DFT results

- Ti2ReIn (P4/mmm): r²SCAN theoretical density 9.77 g/cc, E_hull (compound itself excluded from the hull) -17 meV/atom, atomisation energy per atom 5.24 eV atom⁻¹, density of states at the Fermi energy 0.36 per eV per atom
- CdSnBr4 (C2/m, No. 12): r²SCAN+rVV10 theoretical density 4.86 g/cc, E_hull (compound itself excluded from the hull) 39 meV/atom, atomisation energy per atom 2.69 eV atom⁻¹
- Hf4CoN2 (Cmcm, No. 63): r²SCAN theoretical density 13.20 g/cc, E_hull (compound itself excluded from the hull) -3 meV/atom, atomisation energy per atom 6.95 eV atom⁻¹, density of states at the Fermi energy 0.36 per eV per atom
- ZrMoGe (Pnma, No. 62): r²SCAN theoretical density 8.23 g/cc, E_hull (compound itself excluded from the hull) -32 meV/atom, atomisation energy per atom 5.71 eV atom⁻¹, density of states at the Fermi energy 0.40 per eV per atom